Relaxed structures from a DFT study of interstitial Pt in Ga3AlAs4 (P-43m)

They can include metastable forms and reference structures, such as a clean host or a free molecule. Learned potentials proposed many of the starting structures, and made any amorphous part.

A periodic cell (Al6As24Ga18Pt, charge +4), relaxed in r2SCAN:
49
Lattice="-5.6712 -5.6712 5.6712 -5.6712 5.6712 5.6712 -5.6712 0 -11.3425" pbc="T T T"
As -7.069 -1.41 -9.89
As -7.087 1.412 -7.068
Ga -8.692 -2.733 -5.814
Al -5.656 0.002 -5.667
Ga -8.561 2.84 -5.73
As -7.082 -1.495 -4.256
As -12.745 -1.419 -4.251
As -9.924 1.416 -4.257
As -9.914 -4.253 -4.249
Ga -11.366 -2.83 -2.813
Ga -8.528 -0.015 -2.844
Ga -2.793 0.027 -2.844
Ga -11.313 2.843 -2.838
Ga -5.488 -2.72 -2.692
As -9.888 -1.455 -1.463
As -7.085 1.412 -1.456
As -12.818 1.442 -1.401
As -9.97 4.209 -1.357
As -4.152 -1.317 -1.329
Al -11.262 -0.076 -0.106
Ga -8.522 -2.835 -0.009
Al -5.68 0.027 0.011
Ga -8.476 2.836 -0.038
As -9.914 -4.26 1.413
As -12.754 -1.376 1.415
As -7.101 -1.414 1.381
Pt -12.73 1.425 1.385
As -9.94 1.431 1.433
As -4.253 1.432 1.419
As -7.101 4.251 1.406
Ga -5.707 -2.839 2.809
Ga -2.832 0.019 2.824
Ga -5.694 2.806 2.811
Ga -11.271 -2.831 2.876
Ga -14.27 -0.109 2.938
Ga -8.512 -0.079 2.869
As -4.356 -1.321 4.171
As -12.704 1.436 4.225
As -7.13 1.432 4.227
As -4.301 4.22 4.229
As -7.051 -4.242 4.272
As -9.888 -1.452 4.288
Al -5.667 5.617 5.64
Ga -8.484 -2.869 5.69
Al -11.284 -0.06 5.679
Al -5.718 0.037 5.675
Ga -8.471 2.832 5.696
As -9.924 1.442 7.092
Ga -8.578 -0.09 8.487

A periodic cell (Al6As24Ga18Pt, charge +2, atomic moments summing to 1.2 μB), relaxed in r2SCAN with forces of up to 0.15 eV/Å left:
49
Lattice="-5.6712 -5.6712 5.6712 -5.6712 5.6712 5.6712 -5.6712 0 -11.3425" pbc="T T T"
As -7.098 1.378 -7.121
Ga -8.491 -2.684 -5.671
Al -5.678 0.038 -5.664
Ga -8.548 2.765 -5.725
As -9.94 1.385 -4.252
As -10.125 -4.232 -4.249
As -7.054 -1.38 -4.225
Ga -11.251 2.939 -2.909
Ga -8.487 0.036 -2.833
Ga -2.849 -0.024 -2.85
Ga -11.406 -2.724 -2.725
As -12.744 1.409 -1.576
As -7.04 -4.216 -1.365
As -9.875 -1.4 -1.391
As -4.254 -1.416 -1.421
As -7.078 1.429 -1.409
As -9.916 4.256 -1.37
Ga -8.482 -2.823 0.045
Al -11.229 0.047 0.026
Al -5.661 -0.009 -0.006
Ga -8.457 2.84 0.023
Pt -13.643 0.576 0.588
As -9.914 -4.246 1.411
As -12.739 -1.584 1.394
As -7.062 -1.408 1.431
As -4.264 1.411 1.407
As -7.073 4.262 1.427
As -9.867 1.441 1.452
Ga -5.685 -2.868 2.824
Ga -8.458 0.002 2.845
Ga -2.846 -0.01 2.792
Ga -11.324 2.833 2.833
Ga -5.669 2.824 2.827
Ga -11.218 -2.859 2.947
Ga -14.138 0.018 2.991
As -7.117 -4.265 4.22
As -4.279 -1.417 4.22
As -4.257 4.245 4.237
As -9.872 -1.37 4.294
As -7.07 1.42 4.259
Ga -8.522 2.81 5.638
Al -5.735 5.634 5.61
Ga -8.507 -2.875 5.665
Al -11.339 -0.006 5.694
Al -5.684 -0.009 5.668
As -7.092 -1.438 7.058
As -9.936 1.425 7.067
As -7.121 4.232 7.065
Ga -8.555 -0.035 8.432

A periodic cell (Al6As24Ga18Pt), relaxed in r2SCAN with forces of up to 0.12 eV/Å left:
49
Lattice="-5.6712 -5.6712 5.6712 -5.6712 5.6712 5.6712 -5.6712 0 -11.3425" pbc="T T T"
As -7.098 1.398 -7.112
Ga -8.557 -2.735 -5.691
Al -5.674 0.026 -5.673
Ga -8.514 2.788 -5.688
As -7.084 -1.386 -4.265
As -9.936 1.406 -4.255
As -10.115 -4.214 -4.195
As -4.255 1.422 -4.249
Ga -2.855 -0.026 -2.852
Ga -11.297 2.921 -2.888
Ga -11.392 -2.734 -2.756
Ga -8.484 0.026 -2.845
As -12.688 1.415 -1.566
As -7.075 -4.255 -1.377
As -15.567 -1.396 -1.406
As -9.856 -1.415 -1.413
As -4.279 -1.442 -1.444
As -7.07 1.413 -1.405
As -9.921 4.229 -1.363
Ga -8.486 -2.844 0.03
Al -11.26 -0.021 -0.027
Al -5.661 -0.018 -0.006
Ga -8.471 2.811 0.03
Pt -13.516 0.684 0.694
As -12.699 -1.569 1.408
As -7.08 -1.408 1.425
As -9.893 1.398 1.423
As -4.263 1.413 1.406
As -7.075 4.25 1.426
Ga -5.688 -2.853 2.821
Ga -8.47 0.015 2.848
Ga -2.829 -0.005 2.794
Ga -11.373 2.796 2.794
Ga -5.642 2.851 2.85
Ga -11.264 -2.837 2.924
Ga -14.215 -0.008 2.949
As -7.106 -4.274 4.219
As -4.281 -1.398 4.209
As -9.879 -1.384 4.29
As -7.065 1.428 4.261
Al -5.693 -5.663 5.649
Ga -8.525 2.823 5.645
Ga -8.494 -2.87 5.665
Al -11.339 -0.002 5.689
Al -5.678 -0.005 5.675
As -7.108 4.253 7.039
As -7.106 -1.421 7.062
As -9.936 1.424 7.074
Ga -8.512 0.006 8.464

A periodic cell (Al6As24Ga18Pt, charge -2), relaxed in r2SCAN with forces of up to 0.10 eV/Å left:
49
Lattice="-5.6712 -5.6712 5.6712 -5.6712 5.6712 5.6712 -5.6712 0 -11.3425" pbc="T T T"
As -7.091 1.409 -7.142
Ga -8.503 -2.704 -5.677
Al -5.651 0.083 -5.683
Ga -8.503 2.734 -5.679
As -7.109 -1.232 -4.272
As -10.103 -4.255 -4.25
As -9.951 1.412 -4.24
Ga -11.357 2.865 -2.884
Ga -11.363 -2.793 -2.825
Ga -2.882 -0.053 -2.79
Ga -8.5 0.09 -2.791
Ga -5.642 2.793 -2.816
As -12.711 1.389 -1.555
As -4.379 -1.522 -1.541
As -15.565 -1.418 -1.405
As -9.886 -1.427 -1.422
As -7.054 1.435 -1.364
As -9.955 4.207 -1.372
As -7.098 -4.262 -1.248
Al -11.239 0.005 0.02
Al -5.598 -0.04 -0.033
Al -0.043 -0.007 -0.032
Ga -8.445 2.851 0.043
Ga -8.485 -2.801 0.068
Pt -13.245 0.948 0.969
As -9.885 -4.246 1.426
As -12.743 -1.598 1.39
As -7.039 -1.386 1.438
As -1.453 -1.419 1.364
As -9.766 1.381 1.424
As -4.246 1.429 1.396
As -7.057 4.277 1.458
Ga -11.781 2.401 2.395
Ga -5.67 -2.844 2.814
Ga -2.83 0.002 2.786
Ga -5.647 2.847 2.847
Ga -8.415 0.006 2.885
Ga -14.189 -0.005 2.995
As -7.1 -4.264 4.214
As -4.28 -1.386 4.212
As -9.907 -1.397 4.255
As -7.06 1.453 4.295
Ga -8.492 -2.841 5.642
Ga -8.576 2.897 5.615
Al -11.303 -0.004 5.726
Al -5.677 0.004 5.678
As -7.099 -1.422 7.055
As -9.903 1.428 7.086
Ga -8.502 -0.007 8.467

A periodic cell (Al6As24Ga18Pt, charge -1, atomic moments summing to 0.6 μB), relaxed in r2SCAN with forces of up to 0.13 eV/Å left:
49
Lattice="-5.6712 -5.6712 5.6712 -5.6712 5.6712 5.6712 -5.6712 0 -11.3425" pbc="T T T"
Ga -8.472 -0.02 -8.51
As -9.913 -1.418 -7.094
As -7.113 1.43 -7.057
Ga -8.51 -2.876 -5.672
Al -11.328 0.001 -5.676
Al -5.675 0 -5.676
Ga -8.498 2.917 -5.67
As -7.093 -1.419 -4.261
As -9.899 1.433 -4.289
As -4.192 1.355 -4.258
As -10.039 -4.09 -4.133
Ga -11.265 2.958 -2.955
Ga -5.658 -2.819 -2.842
Ga -14.214 0.035 -2.777
Ga -8.532 -0.017 -2.848
Ga -2.769 -0.029 -2.823
Ga -11.439 -2.684 -2.7
Ga -5.553 2.657 -2.702
As -12.669 1.543 -1.531
As -9.9 4.32 -1.459
As -4.231 -1.427 -1.427
As -7.117 1.35 -1.371
As -9.952 -1.338 -1.332
Ga -8.513 -2.839 -0.014
Al -16.856 0.036 -0.025
Al -11.494 0.018 0.035
Al -5.666 -0.048 -0.002
Ga -8.556 2.832 -0.038
Pt -14.182 -0.024 0.056
As -1.377 -1.348 1.329
As -7.104 -1.427 1.416
As -9.975 1.415 1.393
As -4.217 1.355 1.368
As -7.098 4.215 1.366
As -12.618 -1.571 1.564
Ga -14.146 0.03 2.746
Ga -5.76 2.676 2.711
Ga -5.683 -2.82 2.835
Ga -8.563 -0.02 2.807
As -4.364 4.132 4.115
As -12.75 1.426 4.233
As -7.135 1.358 4.247
As -7.036 -4.262 4.269
As -9.9 -1.448 4.296
Ga -8.452 -2.842 5.696
Al -11.343 0.001 5.664
Ga -8.491 2.834 5.671
As -7.112 -1.346 7.113
As -9.94 1.437 7.089

A periodic cell (Al6As24Ga18Pt, charge +1, atomic moments summing to 0.6 μB), relaxed in r2SCAN with forces of up to 0.14 eV/Å left:
49
Lattice="-5.6712 -5.6712 5.6712 -5.6712 5.6712 5.6712 -5.6712 0 -11.3425" pbc="T T T"
As -7.097 1.373 -7.089
Ga -8.511 -2.698 -5.683
Al -11.354 -0.017 -5.656
Ga -8.517 2.777 -5.689
Al -5.678 0.018 -5.642
As -12.744 -1.451 -4.253
As -9.908 1.37 -4.257
As -12.755 4.213 -4.254
As -10.092 -4.205 -4.248
As -7.054 -1.404 -4.221
Ga -11.224 2.88 -2.879
Ga -8.468 0.012 -2.825
Ga -2.832 -0.039 -2.843
Ga -11.38 -2.774 -2.717
As -12.775 1.472 -1.568
As -15.57 -1.417 -1.405
As -9.88 -1.398 -1.393
As -4.253 -1.431 -1.419
As -7.064 1.414 -1.395
As -9.92 4.253 -1.359
Ga -8.482 -2.832 0.031
Al -5.652 -0.02 0.01
Ga -8.459 2.83 0.025
Al -11.256 -0.028 0.066
Pt -13.586 0.597 0.6
As -9.896 -4.266 1.417
As -7.06 -1.427 1.436
As -9.864 1.41 1.444
As -4.242 1.4 1.418
As -7.057 4.238 1.438
As -12.72 -1.604 1.464
Ga -5.678 -2.881 2.831
Ga -2.824 -0.026 2.808
Ga -11.322 2.8 2.834
Ga -8.444 0.001 2.854
Ga -5.637 2.821 2.853
Ga -11.193 -2.884 2.956
Ga -14.102 -0.066 2.966
As -7.105 -4.282 4.237
As -4.291 -1.407 4.221
As -9.859 -1.381 4.304
As -12.721 1.426 4.303
As -7.059 1.418 4.276
Al -5.707 5.644 5.647
Ga -8.485 -2.87 5.681
Al -11.335 -0.013 5.697
Ga -8.51 2.819 5.657
As -9.926 1.411 7.072
Ga -8.526 -0.025 8.452

A periodic cell (Al6As24Ga18Pt, charge +3, atomic moments summing to 0.7 μB), relaxed in r2SCAN with forces of up to 0.12 eV/Å left:
49
Lattice="-5.6712 -5.6712 5.6712 -5.6712 5.6712 5.6712 -5.6712 0 -11.3425" pbc="T T T"
As -7.113 1.411 -7.053
Ga -8.721 -2.755 -5.742
Al -5.673 -0.003 -5.669
Ga -8.564 2.849 -5.695
As -7.079 -1.493 -4.254
As -10.014 -4.254 -4.236
As -9.928 1.418 -4.232
As -12.758 4.232 -4.203
Ga -2.794 0.028 -2.861
Ga -11.417 -2.826 -2.808
Ga -8.51 -0.018 -2.841
Ga -11.329 2.824 -2.792
As -9.9 -1.46 -1.475
As -7.06 1.412 -1.468
As -4.148 -1.328 -1.345
As -12.828 1.435 -1.338
As -9.957 4.207 -1.346
Al -11.224 -0.057 -0.06
Ga -8.509 -2.849 -0.048
Al -5.673 0.022 0.001
Ga -8.429 2.84 -0.034
As -9.912 -4.259 1.391
As -12.755 -1.379 1.41
As -7.081 -1.439 1.365
Pt -12.729 1.416 1.394
As -9.848 1.422 1.408
As -4.252 1.422 1.417
As -7.066 4.275 1.391
Ga -11.273 -2.821 2.845
Ga -5.7 -2.847 2.811
Ga -8.47 -0.064 2.84
Ga -2.837 0.013 2.833
Ga -5.682 2.819 2.814
Ga -14.313 -0.083 2.886
Ga -11.127 2.93 2.912
As -4.357 -1.331 4.193
As -12.697 1.434 4.165
As -7.105 1.427 4.234
As -7.073 -4.243 4.266
As -9.876 -1.437 4.257
As -4.311 4.233 4.256
Al -11.281 -0.037 5.638
Ga -8.497 -2.853 5.685
Al -5.712 0.038 5.692
Ga -8.475 2.82 5.695
Al -5.713 5.622 5.663
As -7.104 -1.397 7.103
As -9.926 1.432 7.09
Ga -8.581 -0.061 8.523

A periodic cell (Al6As24Ga18Pt, charge +2), relaxed in r2SCAN with forces of up to 0.12 eV/Å left:
49
Lattice="-5.6712 -5.6712 5.6712 -5.6712 5.6712 5.6712 -5.6712 0 -11.3425" pbc="T T T"
Ga -8.472 -0.037 -8.539
As -9.886 -1.433 -7.106
As -7.033 1.373 -7.134
Ga -8.557 2.693 -5.813
Ga -8.49 -2.859 -5.691
Al -11.303 -0.027 -5.699
Al -5.667 -0.032 -5.66
As -9.961 -4.233 -4.288
As -7.062 -1.462 -4.288
As -4.156 1.323 -4.298
As -9.918 1.381 -4.257
Ga -11.353 -2.819 -2.869
Ga -2.78 -0.081 -2.851
Ga -8.463 -0.05 -2.916
Ga -11.349 2.816 -2.879
Ga -5.677 -2.817 -2.809
Ga -5.447 2.601 -2.73
As -9.85 -1.448 -1.497
As -7.065 1.347 -1.453
As -12.769 1.396 -1.457
As -7.091 -4.256 -1.412
As -4.217 -1.439 -1.423
As -9.969 4.191 -1.393
Al -11.137 0.126 -0.218
Ga -8.404 2.837 -0.095
Ga -8.484 -2.82 0.007
Al -5.611 -0.027 -0.007
As -7.024 -1.441 1.399
As -4.205 1.402 1.383
As -7.036 4.2 1.405
As -13.153 -1.445 1.464
As -9.851 1.472 1.479
Pt -11.066 -0.742 2.046
Ga -5.614 -2.849 2.82
Ga -8.341 -0.008 2.823
Ga -5.616 2.794 2.799
Ga -14.34 0.098 2.936
As -7.024 -4.305 4.193
As -9.854 -1.39 4.301
As -7.02 1.424 4.257
Ga -8.372 -2.928 5.665
Al -11.342 0.009 5.679
Ga -8.483 2.806 5.651
Al -5.657 5.636 5.655
As -7.064 -1.404 7.061
As -9.9 1.408 7.069
As -7.071 4.226 7.055
Ga -8.501 -0.027 8.462
As -9.908 -1.427 9.888

A periodic cell (Al6As24Ga18Pt, charge +2), relaxed in r2SCAN:
49
Lattice="-5.6712 -5.6712 5.6712 -5.6712 5.6712 5.6712 -5.6712 0 -11.3425" pbc="T T T"
As -7.068 -1.392 -9.935
Ga -8.479 0.006 -8.516
As -9.892 -1.378 -7.083
As -7.091 1.42 -7.099
Ga -8.512 -2.856 -5.704
Al -11.323 -0.001 -5.658
Al -5.694 0.014 -5.672
Ga -8.549 2.798 -5.712
As -9.943 -4.235 -4.296
As -7.09 -1.448 -4.291
As -9.929 1.417 -4.258
As -4.3 1.418 -4.236
Ga -11.362 -2.852 -2.865
Ga -8.546 -0.045 -2.903
Ga -11.352 2.828 -2.861
Ga -2.853 0.033 -2.843
Ga -5.778 -2.724 -2.69
As -7.024 1.327 -1.541
As -12.783 1.422 -1.464
As -9.959 4.287 -1.456
As -7.156 -4.261 -1.404
As -9.954 -1.43 -1.449
As -4.21 -1.414 -1.391
Ga -8.323 3.089 -0.176
Al -11.459 -0.079 -0.082
Ga -8.584 -2.858 -0.014
Al -5.597 0.037 0
Pt -8.208 0.788 0.641
As -7.101 -1.484 1.395
As -12.848 -1.445 1.401
As -4.229 1.439 1.422
As -7.039 4.331 1.436
As -10.274 1.257 1.593
Ga -11.304 -2.71 2.772
Ga -14.219 0.031 2.783
Ga -5.652 2.848 2.817
Ga -5.568 -2.846 2.882
Ga -8.356 -0.074 3.023
As -7.096 -4.221 4.221
As -9.956 -1.39 4.297
As -7.025 1.462 4.299
Ga -8.474 -2.837 5.678
Al -11.347 0.09 5.686
Ga -8.47 2.849 5.696
As -7.079 -1.408 7.073
As -9.89 1.443 7.078
Ga -8.509 -0.019 8.476
As -9.924 -1.405 9.904
Al -11.339 0.01 11.31

A periodic cell (Al6As24Ga18Pt, charge +2, atomic moments summing to 1.2 μB), relaxed in r2SCAN with forces of up to 0.12 eV/Å left:
49
Lattice="-5.6712 -5.6712 5.6712 -5.6712 5.6712 5.6712 -5.6712 0 -11.3425" pbc="T T T"
As -7.02 1.358 -7.159
As -9.898 -1.431 -7.101
Ga -8.519 2.69 -5.816
Ga -8.499 -2.86 -5.69
Al -5.663 -0.04 -5.682
Al -11.317 5.624 -5.688
As -9.935 -4.262 -4.295
As -7.089 -1.433 -4.288
As -4.189 1.347 -4.31
As -9.919 1.4 -4.274
Ga -11.327 -2.841 -2.888
Ga -2.815 -0.056 -2.855
Ga -8.504 -0.031 -2.901
Ga -5.6 2.656 -2.862
Ga -11.335 2.812 -2.868
Ga -5.701 -2.788 -2.811
As -9.889 -1.455 -1.479
As -7.071 1.349 -1.45
As -4.226 -1.427 -1.418
As -12.759 1.404 -1.445
As -9.945 4.216 -1.429
Al -11.305 -0.036 -0.135
Ga -8.401 2.862 -0.122
Ga -8.49 -2.834 -0.015
Al -5.615 -0.014 -0.009
As -7.02 -1.453 1.377
As -12.936 -1.427 1.388
As -4.223 1.392 1.409
As -9.899 1.549 1.419
As -7.066 4.212 1.412
Pt -10.801 -0.607 2.26
Ga -5.617 -2.846 2.824
Ga -2.809 -0.053 2.804
Ga -8.345 -0.032 2.807
Ga -5.63 2.812 2.808
Ga -14.253 0.035 2.857
As -7.018 -4.322 4.186
As -12.756 1.403 4.24
As -7.059 1.425 4.252
As -9.857 -1.44 4.407
Al -5.645 -0.024 5.643
Ga -8.353 -2.986 5.697
Al -11.356 0.018 5.696
Ga -8.503 2.812 5.66
As -7.069 -1.413 7.06
As -9.904 1.403 7.078
As -7.068 4.218 7.056
Ga -8.497 -0.025 8.479
As -9.898 -1.436 9.897

A periodic cell (Al6As24Ga18Pt, charge +1, atomic moments summing to 0.6 μB), relaxed in r2SCAN:
49
Lattice="-5.6712 -5.6712 5.6712 -5.6712 5.6712 5.6712 -5.6712 0 -11.3425" pbc="T T T"
Ga -8.493 -0.015 -8.512
As -9.905 -1.393 -7.051
As -7.084 1.4 -7.083
As -9.89 4.227 -7.055
Ga -8.519 -2.839 -5.658
Al -5.684 -0.018 -5.663
Al -11.313 0.002 -5.62
Ga -8.489 2.795 -5.642
As -12.737 -1.444 -4.254
As -7.121 -1.418 -4.269
As -9.893 -4.257 -4.233
As -9.905 1.404 -4.214
As -4.273 1.395 -4.24
As -12.663 4.284 -4.216
Ga -5.736 -2.859 -2.885
Ga -2.739 0.042 -2.883
Ga -11.34 -2.871 -2.83
Ga -8.51 -0.033 -2.808
Ga -11.293 2.821 -2.801
Ga -5.682 2.807 -2.813
Ga -14.047 -0.061 -2.739
As -4.358 -1.31 -1.584
As -7.1 -4.265 -1.406
As -9.955 -1.435 -1.419
As -12.727 1.437 -1.373
As -7.121 1.411 -1.394
As -9.922 4.257 -1.391
Ga -8.565 -2.865 -0.015
Al -16.941 0.012 0.015
Al -11.347 -0.032 0.022
Al -5.682 0.047 0.023
Ga -8.549 2.809 0.008
Pt -4.882 -2.421 0.584
As -12.755 -1.445 1.435
As -7.194 -1.428 1.434
As -9.953 1.403 1.423
As -4.244 1.415 1.44
As -7.105 4.188 1.419
Ga -14.166 -0.028 2.85
Ga -5.632 2.846 2.84
Ga -8.56 0.052 2.89
Ga -5.73 -2.782 2.983
As -7.036 1.394 4.247
As -7.103 -4.27 4.32
As -9.931 -1.435 4.265
Ga -8.273 2.956 5.574
Ga -8.532 -2.831 5.702
Al -11.394 -0.062 5.667
As -10.073 1.144 7.322

A periodic cell (Al6As24Ga18Pt, charge +1, atomic moments summing to 0.6 μB), relaxed in r2SCAN with forces of up to 0.19 eV/Å left:
49
Lattice="-5.6712 -5.6712 5.6712 -5.6712 5.6712 5.6712 -5.6712 0 -11.3425" pbc="T T T"
Ga -8.476 0 -8.493
As -9.905 -1.396 -7.097
As -7.077 1.423 -7.093
Ga -8.532 -2.863 -5.697
Al -5.69 -0.026 -5.688
Ga -8.482 2.829 -5.671
Al -11.283 0.001 -5.642
As -9.951 -4.272 -4.286
As -7.125 -1.434 -4.293
As -9.908 1.439 -4.247
As -12.721 4.256 -4.214
Ga -2.703 0.235 -3
Ga -11.343 -2.847 -2.863
Ga -8.52 -0.027 -2.866
Ga -14.151 -0.019 -2.828
Ga -11.333 2.82 -2.813
Ga -5.705 2.848 -2.832
As -9.945 -1.416 -1.452
As -7.108 1.394 -1.458
As -7.168 -4.297 -1.441
As -15.566 -1.416 -1.409
As -12.766 1.413 -1.426
As -9.937 4.243 -1.421
As -4.544 -1.566 -1.281
Ga -8.542 2.79 -0.055
Ga -8.534 -2.823 -0.048
Al -11.356 -0.013 -0.022
Al -5.738 0.079 0.064
As -7.016 4.191 1.266
As -9.979 -4.223 1.378
As -12.767 -1.414 1.409
As -7.128 -1.423 1.397
As -9.948 1.402 1.399
As -4.206 1.406 1.409
Ga -5.664 -2.755 2.827
Ga -14.229 -0.035 2.801
Ga -8.552 -0.034 2.809
Ga -11.459 2.76 2.776
Ga -5.567 2.847 2.818
Pt -8.061 3.657 3.502
As -7.049 -4.167 4.249
As -9.954 -1.417 4.248
As -7.08 1.324 4.233
Al -11.313 0.076 5.621
Al -5.698 5.655 5.63
Ga -8.513 -2.798 5.657
Ga -8.429 2.752 5.831
As -7.083 -1.405 7.072
As -9.95 1.405 7.136

A periodic cell (Al6As24Ga18Pt), relaxed in r2SCAN with forces of up to 0.20 eV/Å left:
49
Lattice="-5.6712 -5.6712 5.6712 -5.6712 5.6712 5.6712 -5.6712 0 -11.3425" pbc="T T T"
As -7.116 -1.305 -9.757
Ga -8.572 0.137 -8.43
As -9.922 -1.363 -7.056
As -7.063 1.474 -7.048
Al -11.348 0.052 -5.662
Al -11.3 -5.553 -5.623
Ga -8.496 -2.785 -5.648
Al -5.646 0.059 -5.643
Ga -8.44 2.915 -5.632
As -7.095 -1.337 -4.253
As -9.938 1.511 -4.251
As -9.894 -4.181 -4.204
As -12.728 -1.371 -4.237
Ga -11.328 -2.785 -2.799
Ga -5.697 -2.751 -2.837
Ga -2.81 0.049 -2.804
Ga -8.537 0.064 -2.836
Ga -11.333 2.917 -2.776
As -7.072 -4.19 -1.417
As -9.923 -1.359 -1.391
As -15.398 -1.284 -1.413
As -4.285 -1.342 -1.421
As -12.75 1.477 -1.398
As -7.103 1.471 -1.416
As -9.901 4.325 -1.39
Ga -8.503 -2.8 -0.004
Al -11.351 0.054 0.01
Al -5.698 0.061 -0.001
Ga -8.492 2.903 -0.003
As -9.902 -4.2 1.446
As -7.094 -1.377 1.407
As -9.957 1.513 1.394
As -4.249 1.476 1.395
As -7.093 4.334 1.389
As -12.719 -1.358 1.471
Ga -8.611 0.006 2.734
Ga -5.668 2.893 2.737
Ga -11.33 -2.804 2.865
Ga -5.681 -2.755 2.862
Ga -14.157 0.054 2.86
As -7.175 1.291 4.211
As -7.073 -4.177 4.276
As -9.924 -1.377 4.263
Pt -6.225 3.47 5.066
Ga -8.48 -2.761 5.677
Al -11.335 0.063 5.658
Ga -8.593 2.898 5.676
As -9.954 1.49 7.1
Ga -8.45 0.131 8.43

A periodic cell (Al6As24Ga18Pt), relaxed in r2SCAN:
49
Lattice="-5.6712 -5.6712 5.6712 -5.6712 5.6712 5.6712 -5.6712 0 -11.3425" pbc="T T T"
As -7.065 -1.389 -9.903
As -9.918 -1.404 -7.075
As -7.108 1.419 -7.106
Al -11.314 -5.653 -5.653
Ga -8.495 -2.83 -5.695
Al -5.623 0.077 -5.7
Ga -8.491 2.851 -5.687
As -6.994 -1.42 -4.398
As -9.953 1.458 -4.277
As -9.902 -4.227 -4.241
As -4.243 1.404 -4.192
Ga -11.38 -2.834 -2.849
Ga -14.151 -0.009 -2.831
Ga -2.788 0.002 -2.791
Ga -8.545 0.169 -2.834
Ga -11.345 2.86 -2.811
Pt -7.819 -2.025 -2.118
As -15.584 -1.405 -1.418
As -4.193 -1.412 -1.388
As -12.755 1.422 -1.424
As -7.065 1.503 -1.411
As -9.916 4.268 -1.408
As -10.098 -1.435 -1.33
Al -5.71 -0.027 -0.04
Ga -8.471 2.895 0.014
Ga -8.495 -2.872 0.129
Al -11.357 0.077 0.054
As -12.755 -1.407 1.409
As -9.847 1.418 1.415
As -4.273 1.399 1.398
As -7.055 4.281 1.447
As -7.06 -1.413 1.473
Ga -11.318 -2.777 2.839
Ga -14.179 -0.022 2.826
Ga -2.854 0.003 2.83
Ga -11.203 2.835 2.816
Ga -5.647 2.833 2.839
Ga -5.644 -2.821 2.87
Ga -8.466 0.008 2.873
As -7.06 -4.239 4.277
As -9.901 -1.392 4.271
As -12.708 1.3 4.26
As -7.067 1.44 4.277
Ga -8.518 -2.85 5.671
Al -11.273 0.016 5.736
Al -5.676 -0.006 5.673
Ga -8.465 2.853 5.707
As -7.102 -1.421 7.068
As -9.883 1.446 7.128

A periodic cell (Al6As24Ga18Pt, charge -1, atomic moments summing to 0.6 μB), relaxed in r2SCAN:
49
Lattice="-5.6712 -5.6712 5.6712 -5.6712 5.6712 5.6712 -5.6712 0 -11.3425" pbc="T T T"
As -7.085 -1.4 -9.922
Ga -8.479 0.018 -8.5
As -9.903 -1.398 -7.091
As -7.048 1.416 -7.09
As -9.911 4.188 -7.032
Ga -8.493 -2.826 -5.675
Al -11.327 0.006 -5.663
Al -5.64 0.008 -5.667
Ga -8.478 2.791 -5.642
As -9.894 -4.286 -4.283
As -12.683 -1.481 -4.254
As -7.092 -1.381 -4.265
As -9.919 1.41 -4.229
Ga -2.72 0.083 -2.924
Ga -11.27 -2.867 -2.836
Ga -5.666 -2.781 -2.832
Ga -8.488 0.023 -2.821
Ga -11.344 2.844 -2.835
Ga -13.974 -0.193 -2.641
As -4.158 -1.318 -1.531
As -9.903 -1.393 -1.425
As -7.041 1.399 -1.4
As -9.916 4.237 -1.41
As -12.683 1.412 -1.346
Ga -8.459 -2.785 -0.011
Al -5.654 -0.094 0.01
Ga -8.455 2.839 0.001
Al -11.276 0.002 0.052
Pt -5.457 -2.836 0.252
As -9.884 -4.221 1.388
As -12.715 -1.453 1.411
As -4.244 1.397 1.407
As -9.902 1.468 1.449
As -7.014 4.29 1.371
As -7.199 -1.3 1.507
Ga -5.601 -2.841 2.805
Ga -14.18 -0.069 2.788
Ga -5.656 2.83 2.814
Ga -11.296 -2.844 2.861
Ga -8.572 0.1 2.963
As -7.045 -4.209 4.242
As -12.793 1.409 4.188
As -9.956 -1.377 4.315
As -7.072 1.466 4.301
Ga -8.511 -2.832 5.668
Al -11.271 0.17 5.729
Ga -8.546 2.825 5.725
As -9.691 1.218 7.303
Al -11.337 0.001 11.329

A periodic cell (Al6As24Ga18Pt, charge -1, atomic moments summing to 0.5 μB), relaxed in r2SCAN:
49
Lattice="-5.6712 -5.6712 5.6712 -5.6712 5.6712 5.6712 -5.6712 0 -11.3425" pbc="T T T"
As -7.096 1.413 -7.12
Ga -8.554 -2.694 -5.699
Al -5.658 0.059 -5.681
Ga -8.506 2.783 -5.677
As -7.115 -1.289 -4.278
As -10.071 -4.258 -4.232
As -9.937 1.416 -4.249
Ga -11.348 2.867 -2.883
Ga -11.37 -2.796 -2.82
Ga -2.879 -0.056 -2.819
Ga -8.497 0.07 -2.808
Ga -5.628 2.806 -2.807
As -4.367 -1.513 -1.527
As -12.706 1.396 -1.528
As -15.576 -1.416 -1.411
As -9.875 -1.441 -1.44
As -7.059 1.428 -1.382
As -9.954 4.205 -1.372
As -7.1 -4.278 -1.304
Ga -8.486 -2.817 0.043
Al -11.24 -0.028 -0.022
Al -5.631 -0.041 -0.03
Al -0.032 -0.011 -0.028
Ga -8.46 2.832 0.034
Pt -13.223 0.992 0.966
As -9.895 -4.25 1.421
As -12.723 -1.544 1.404
As -7.061 -1.401 1.431
As -1.454 -1.42 1.37
As -9.818 1.367 1.41
As -4.252 1.417 1.389
As -7.066 4.26 1.442
Ga -11.578 2.598 2.592
Ga -5.689 -2.86 2.813
Ga -2.832 0.007 2.793
Ga -5.648 2.838 2.838
Ga -8.441 -0.002 2.879
Ga -14.211 -0.027 2.975
As -7.11 -4.279 4.219
As -4.3 -1.382 4.199
As -9.9 -1.409 4.265
As -7.068 1.445 4.28
Ga -8.566 2.871 5.618
Ga -8.487 -2.847 5.655
Al -11.309 -0.014 5.71
Al -5.682 0.009 5.68
As -7.1 -1.415 7.069
As -9.913 1.425 7.083
Ga -8.511 -0.002 8.484
